First-principles data

formula & symmetry & functional & remark & bulk over shear modulus & longitudinal sound speed [km/s] & transverse sound speed [km/s] & mean sound speed [km/s] & Debye temperature [K] & minimum lattice thermal conductivity [W/(m K)] \\
\hline
Sc5Rh4Cu & P4/mmm & DFT (r2SCAN) & metallic, and in good metals electrons carry most of the heat & 2.25 & 5.56 & 2.94 & 3.29 & 383 & 0.98 \\